Formula & Case & Functional & Remark & Result \\
\hline
gas-phase addition W((CH3)3CN)2(N(CH3)2)2 + SiH2Cl2 → W(SiH2ClNC(CH3)3)((CH3)3CN)(N(CH3)2)2Cl & - & transition-state theory with Eckart tunneling on ωB97M-V//ωB97X-D3(BJ) & not checked against measurements; may be far slower at low pressure & log10 of the reaction probability per collision (100 °C, high-pressure limit) -11.5; log10 of the reaction probability per collision (200 °C, high-pressure limit) -10.6; log10 of the reaction probability per collision (300 °C, high-pressure limit) -10.0; log10 of the reaction probability per collision (400 °C, high-pressure limit) -9.6 \\
GaAlAs2 (P-4m2) doped with silicon to 3.4×10²⁰ cm⁻³ (3.12% of the aluminum sites) & ordered alloy, neutral dopants in a periodic supercell, undoped r2SCAN lattice parameters, without SOC & LAK on r2SCAN geometries & not checked against measurements & Fermi level above the conduction band edge (undoped host with as many electrons in rigid bands) 0.314 eV; density of states at the Fermi level (undoped host with as many electrons in rigid bands) 3.6e+21 per eV per cm³ \\
glassy WO3 & reaction W-O + NH3 → W-NH2 + H-O of one molecule with one W-O bond, site selected for a low-lying product state, W–O distance 1.83 Å, first shell of 6 O for the attacked W and 2 W for the leaving O, W–O–W = 112° & r2SCAN on r2SCAN+rVV10 geometries & the same calculation in r2SCAN+rVV10 missed its lab check on reaction energies; a learned potential made the glass; other bonds change too; its cells are open ones, with large voids; the search is unsure in glasses with a metal; the attacked bond doesn't fully break & reaction energy (from the free gas and the empty glass, negative if favourable) -0.38 eV \\
reaction EtCpH* → (EtCp)* + H* on Si-terminated NiSi2(111) precovered with 13.0 Si per nm² & 1.15 nm² cell, EtCpH: 1-ethylcyclopentadiene & optB88-vdW//rev-vdW-DF2 & the same calculation in rev-vdW-DF2 missed its lab check on clean surfaces' barriers; the surface itself rearranges; the barrier may be too high, as the path starts above the reactants' lowest state & activation barrier from the adsorbed reactant 1.58 eV \\
amorphous InZnO_x (In/Zn = 5/1) & In atom (bonded to 6 O; 2.99 Å from the defect) at interstitial H (charge -1; as a hydroxyl; nearest metals Zn at 2.4 Å, In at 2.6 Å, In at 2.9 Å, In at 3.0 Å and In at 3.0 Å) & HSE06 on r2SCAN geometries & such values missed their lab check, which had only other elements; a learned potential made the glass; the structure isn't a minimum in HSE06; it may ionize in a larger cell; metals trap two of the electrons, and in HSE06 such forms are almost never as stable as charge +1; includes a lasting rearrangement of the glass & quadrupole coupling C_Q of ¹¹⁵In -137 MHz \\
reaction ZrHCpCl2* + H* → ZrCpCl2* + H2* on Al-terminated D023-ZrAl3(110) & - & RPBE//rev-vdW-DF2 & a lower minimum lies just before the saddle & activation barrier from the separately adsorbed reactants 1.45 eV \\
Si(100)-(2×1), with one F on each dimer atom & one impact of a neutral 25 eV Kr atom, incident along the normal, on a line that passes 1.31 Å from Si 2.5 Å below the top and 0.63 Å from Si 3.9 Å below the top, slab at 0 K, at the moment of the greatest force on the projectile & PBEsol on r2SCAN geometries & not checked against measurements; one trajectory, not a mean & potential energy (relative to the slab at rest and the projectile far away) 9.16 eV \\
Li and Ta co-doped wurtzite GaN (16.7% and 16.7% of cation sites, respectively) & zero pressure, one Ga32Li8Ta8N48 SQS & r2SCAN+rVV10 & - & volume per cation site 23.51 Å³; c/a ratio 1.571; mean internal parameter u 0.3887 \\
a 5-atom In cluster on monolayer 1T-PtSe2 & unreacted with the surface & r2SCAN+rVV10 & this method missed its lab check & energy of the heaped or upright form less the flat-lying form 0.42 eV \\
third intermediate in the aqueous cleavage of the Si-N bond of Si(NH2)2(OH)-NHSiH3 (a cluster model of silicon nitride) by NH2OH (by its O) & 3 further explicit waters, etchant at 1 mol/L, associative path; at this point: adduct & ωB97M-V/SMD//B3LYP-D4 & - & Si-N Wiberg bond order (bond to the leaving group) 0.45 \\
metal-insulator-metal stack of monoclinic (010) HfO2 with (001) TiN electrodes and an additional oxygen dose of 7.5 × 10¹⁴ atoms/cm² & N atom (bonded to 1 C at 1.42 Å and 4 Ti at 2.16 to 2.22 Å; bonded to the added C; in the electrode's outer plane) at C on O's site (1.0 Å outside the electrode's outer plane) in a stack & PBEsol ΔSCF on r2SCAN geometries & atoms' shifts narrowly missed their lab check; one small model of the interface; includes a wider rearrangement of the stack; atoms move off their sites & core-level N 1s binding energy (from the Fermi level, calibrated to one measured line) 397.89 eV; core-level N 1s binding-energy shift (relative to the mean line inside the electrode without the defect) 0.60 eV; initial-state part of the N 1s shift (relative to the mean line inside the electrode without the defect) 0.41 eV; final-state (screening) part of the N 1s shift (relative to the mean line inside the electrode without the defect) 0.19 eV \\
Au_2/β-Si3N4(10-10), NH2 density 4.5 nm⁻², NH density 4.5 nm⁻² & most stable 3D or vertical isomer & r2SCAN+rVV10 & may include a change of the surface itself & shortest Au-Au distance within the cluster 2.49 Å; shortest distance to a surface N atom 2.12 Å; net Bader charge on the cluster -0.24 e; net Hirshfeld spin moment on the cluster 0.0 μB; adhesion energy against the free cluster frozen in this shape (positive if bound) 2.10 eV \\